Calculated properties

Compound; Symmetry; Theory; Remark; Electron effective mass [mₑ]
Cd₃Mg₃Se₅Te; No. 156; GGA-PBEsol; -; 0.12
ScGaAlN₃; No. 107; TASK; doubtful; 0.34
AgMnInTe₃; No. 1; r2SCAN+rVV10; -; 0.16
LaPtAsO6; P312; HSE; doubtful; 3.27